Zr$_{7}$N$_{8}$ (P-1, no. 2) | DFT-r2SCAN | elastic stiffness C45: -12.5 GPa | elastic stiffness C46: 5.4 GPa | elastic stiffness C56: 3.7 GPa